Simulation summary

r2SCAN shifted to the HSE06 gap gives lithium thiogermanate (Li4GeS4) (Pnma, #62) a refractive index at 589 nm (along a) of 2.10, a refractive index at 589 nm (along b) of 2.12 and a refractive index at 589 nm (along c) of 2.17. r2SCAN shifted to the HSE06 gap gives Ba10 Bi9 La1 O30 (P-1, #2) a refractive index at 589 nm (at 33° from b) of 2.42, a refractive index at 589 nm (at 30° from c) of 2.48 and a refractive index at 589 nm (at 5° from a) of 2.94. r2SCAN+U shifted to the HSE06 gap predicts that Mn2Cr(PO4)3 (C2/c) has a refractive index at 589 nm (nearly perpendicular to the ab plane) of 1.93, a refractive index at 589 nm (along b) of 1.97 and a refractive index at 589 nm (at 3° from a) of 2.00. r2SCAN shifted to the HSE06 gap gives AgAu2O4 (I41/a) a refractive index at 589 nm (across c) of 5.13 and a refractive index at 589 nm (along c) of 3.90. r2SCAN shifted to the HSE06 gap gives CsOsO4 (I41/a) a refractive index at 589 nm (across c) of 1.73 and a refractive index at 589 nm (along c) of 1.81. r2SCAN+rVV10 shifted to the HSE06 gap predicts that C26H24Br2CuN4O8 (P-1, #2) has a refractive index at 589 nm (at 34° from b) of 1.63, a refractive index at 589 nm (at 38° from c) of 1.71 and a refractive index at 589 nm (at 31° from a) of 1.91. r2SCAN+rVV10 shifted to the HSE06 gap predicts that SrCa2Sb2 (P-3m1) has a refractive index at 589 nm (across c) of 3.21 and a refractive index at 589 nm (along c) of 3.32. r2SCAN+U+rVV10 shifted to the HSE06 gap gives FrCoCl3 (P63/mmc) a refractive index at 589 nm (across c) of 1.79 and a refractive index at 589 nm (along c) of 1.81.